DFT results

Compound; Symmetry; System; Functional; Remark; ΔE_sub [eV]
tetragonal ZrTiO₄; I4̄m2; substitutional niobium impurity at the titanium site, -1% biaxial strain in the (001) plane, 1/5 doping; PBEsol; doubtful; 1.46
orthorhombic Al₂PSb; Ima2; substitutional germanium impurity at the phosphorus site (site 2 of 2), on 1 of 8 sublattice sites; PET-MAD-S 1.6 (machine-learned potential); -; 1.62
TiNb3Li4; R-3m; Cu substituting for Li (site 1 of 2), under -1% of biaxial strain in the (111) plane, 1 in 16; PET-OMat-S (machine-learned potential); -; -1.06
hexagonal Ge₃Si₃N₈; P6̄; substitutional carbon impurity at the nitrogen site (next to 3 Ge), on 1 of 16 sublattice sites; PBEsol; -; 2.86